DFT results

1. a-SiC:H (42 at.% H, Si₄₀C₄₄H₆₀), reaction Si-Si + HBr → Si-Br + H-Si of one molecule with one Si-Si bond, at a representative 2.39 Å Si–Si bond, attacked Si coordinated by 1 H, 2 C and 1 Si, leaving Si by 2 C and 2 Si at 95°, 115° and 130° to the bond: r²SCAN+rVV10 (remark: this method missed its lab check on reaction energies; the glass is a bond-switching model) ΔE_r with respect to the isolated gas molecule and the empty glass host (exothermic if < 0) 1.17 eV
2. SiH₃SiHSiH₃* → SiH₃SiH* + SiH₃* on Si/Ti-terminated Ti₅Si₃(0001): RPBE//rev-vdW-DF2 (remark: not checked against measurements; the program warned about an electronic state) ΔE_rxn (species adsorbed separately) -0.99 eV
3. Si₀.₅Ge₀.₅(100)-(2×1), with one Cl on each dimer atom, etch step Cl(g) → Cl (on its neighbour Si), with none of the surface's bonds parted (the first reaction of Cl• near the Si-Si back bond of (*GeCl)(*Si)2SiCl), near the site: one Si atom starts bonded to Si at 2.35, Ge at 2.38, Ge at 2.40, Ge at 2.40 Å, 1.22 nm² cell: rev-vdW-DF2//r²SCAN+rVV10 (remark: not checked against measurements; its electronic state is in doubt; one random arrangement of the alloy; without the halogen atom's spin-orbit coupling) E(product) − E(separated reactants) -1.98 eV
4. reaction cyclo[CCCHCHCHCH]* → CHCHCHCCCH* on Si-terminated hexagonal MoSi2(10-11): r²SCAN+rVV10//rev-vdW-DF2 (remark: not checked against measurements) ΔE_rxn (species adsorbed separately) 0.68 eV